Task: estimate the r2SCAN meta-GGA result for the (001) face of Nd$_{3}$Pr (No. 139).
Answer: surface formation energy 0.8 J/m^2